Calculated properties

Calculations on C bound to the Ru vacancy in cubic RuAl (ruthenium monoaluminide) (Pm$\bar{3}$m) (C coordination: 2 Al + 3 Ru) with RPBE on rescaled r2SCAN geometries (remark: not checked against measurements; a site further from the vacancy may bind it more) yield an E$_b$ of interstitial C to the vacancy (no ZPE, E$_b$ > 0 for attraction) of 0.02 eV and an E$_b$(C–vacancy) for interstitial C (positive = bound, incl. r²SCAN ZPE) of 0.02 eV.
Calculations on C bound to the Si vacancy in cubic CoSi (cobalt monosilicide) (P2$_1$3) (C in 7-fold Co coordination) with RPBE on rescaled r2SCAN geometries (remark: not checked against measurements) yield an E$_b$ of interstitial C to the vacancy (no ZPE, E$_b$ > 0 for attraction) of 2.72 eV and an E$_b$(C–vacancy) for interstitial C (positive = bound, incl. r²SCAN ZPE) of 2.79 eV.